Computed values

According to PBE linear response, Monte Carlo, HfFe5 in F-43m (transition: Curie) has a Curie temperature from linear-response exchange parameters of 1164 K. At the r²SCAN+U level, Al2Mn2O7 in C2/m shows a B0 of 124 GPa. At the r²SCAN level, Cs2InAlH6 in Fm-3m shows a formation energy of -0.16 eV atom⁻¹. At the r²SCAN+rVV10 level, PaLaO4 in I4_1/amd shows a density of 8.63 g/cc, a ΔE vs. competing phases of 35 meV/atom and a cohesive energy (E_coh) of 7.75 eV atom⁻¹.